At the PBEsol level, the Pt₄Ni₅ (1 1 0) surface [C2/m] (6.7 Å thick film) shows an E_surf of 2.58 J/m^2. At the HISS level, the (001) surface of PdAu2Zn6 [C2/m] (7.8 Å film) (remark: doubtful: it includes the strain energy of another functional's geometry) shows an E_surf of 1.19 J/m^2. According to r2SCAN, the V₃Ru (1 1 0) surface [Fm3̄m] (8.4 Å thick film) has an E_surf of 3.02 J/m^2. According to WC, the chalcopyrite AISe (1 1 0) surface [I4̄2d] (4.3 Å thick film) (remark: doubtful: it includes the strain energy of another functional's geometry) has an E_surf of 0.30 J/m^2. At the HSE06 level, the HfFePtAl (1 1 0) surface [F4̄3m] (10.9 Å thick film) (remark: doubtful: it includes the strain energy of another functional's geometry) shows an E_surf of 1.19 J/m^2. At the PBEsol level, the (1 0 0) surface of cesium strontium chloride (CsSrCl₃) [P4/mbm] (7.8 Å thick film) shows an E_surf of 0.23 J/m^2. At the HSE06 level, the YOs₂Si₂ (1 0 0) surface [I4/mmm] (8.2 Å thick film) (remark: doubtful: it includes the strain energy of another functional's geometry) shows an E_surf of 2.71 J/m^2. At the PBEsol level, the PbCdOCl₂ (0 1 0) surface [P2₁/c] (12.0 Å thick film) shows an E_surf of 0.18 J/m^2.